- AsO2 (Pnma), Cl on O's site, site 4c at 0.25 0.25 0.06, in the growth that favours it most: r2SCAN+rVV10 with HSE06 band edges ΔH$_{f}$ (E$_{F}$ = E$_{VBM}$ + E$_{g}$/2) 2.01 eV
- copper chromium diselenide (CuCrSe$_{2}$) (R3m): r²SCAN theoretical lowest direct bandgap 0.92 eV
- Ti$_{6}$Rh$_{7}$Al$_{16}$ (Fm$\bar{3}$m), (110) slab, outermost layer Ti (out of Ti$_{2}$Al$_{2}$), subsurface Ti$_{2}$Rh$_{3}$Al$_{8}$: r²SCAN work function 4.5 eV
- Chevrel-phase BaMo$_{6}$S$_{8}$, (01$\bar{1}$2) slab, outermost layer half a plane of S, subsurface Mo: r²SCAN work function 5.0 eV
- zinc metagermanate ilmenite, $\mathrm{Va_{O}}$: HSE (remark: further charges may be stable) (2+/0) charge transition level above the VBM 3.15 eV, (2+/0) charge transition level below the CBM 1.27 eV
- monostrontium ruthenate (SrRuO$_{3}$) (Cm), (20$\bar{1}$) slab, outermost layer Sr, subsurface O, from the bulk band edges: HSE VBM depth below vacuum 3.1 eV
- Li$_{8}$TaNb$_{7}$O$_{24}$ (R3), $\mathrm{Li_{i}}$ migration, ion charge: 1, path: the easiest: r2SCAN on a learned potential's paths migration barrier 0.84 eV
- double perovskite barium indium tantalate, $\mathrm{H_{i}}$, in the growth that favours it most: r2SCAN with HSE06 band edges (remark: further charges may be stable) ΔH$_{f}$ (E$_{F}$ = E$_{VBM}$ + E$_{g}$/2) 1.55 eV
- rubidium lanthanum tungstate (RbLaW$_{2}$O$_{8}$) (C2/m), $\mathrm{Va_{La}}$: r2SCAN with HSE06 band edges (remark: further charges may be stable) ZPL energy for electron capture by the -2 charge state 3.48 eV, structural relaxation energy after a defect of charge -2 captures an electron 1.32 eV, average phonon energy ⟨ħω⟩ for electron trapping at a defect of charge -2 60 meV, lower-bound Huang-Rhys factor for capture of an electron by the defect with charge -2 22.0, configuration-coordinate crossing-point barrier for electron capture by the -2 charge state 0.88 eV, photoluminescence peak energy for radiative recombination of a conduction-band electron with the defect in charge state -2 2.16 eV
- ferroelectric orthorhombic hafnium(IV) oxide, ($\mathrm{Al_{Hf}}$–$\mathrm{Ta_{Hf}}$) defect complex: PBE0 (remark: some electrons of Al_Hf–Ta_Hf(-3) may be the host's own) (2-/3-) charge transition level above the VBM 5.75 eV
- KNaLaNbO$_{5}$ (P4/nmm), $\mathrm{Va_{K}}$: HSE (remark: further charges may be stable) acceptor ionization energy (0/-) 0.83 eV, (0/-) charge transition level below the CBM 4.24 eV
- Nb$_{3}$Sb$_{2}$Te$_{5}$ (I$\bar{4}$3m), $\mathrm{F_{Te}}$, site 12d at 0.25 0.5 0, in the growth that favours it most: r2SCAN with HSE06 band edges (remark: further charges may be stable) ΔE$_{f}$(q = 0) with the Fermi energy at the VBM 2.19 eV, ΔE$_{f}$(q = -1) with the Fermi energy at the VBM 3.21 eV